First-principles data

r²SCAN+rVV10 predicts that Hf0.5Zr0.5O2 + 6.25 at.% Ga (cation basis), orthorhombic Pbca, antipolar, with 1.56% of O sites empty to balance the dopant charge (epitaxial constraint: polar phase (001), biaxial strain +2%, orientation of lowest energy for this phase, 1 SQS, Hf15Zr15Ga2O63) has an average Bader charge of Ga of 1.99 e, an average Bader charge of Hf of 2.73 e, an average Bader charge of Zr of 2.68 e and an average Bader charge of O of -1.35 e.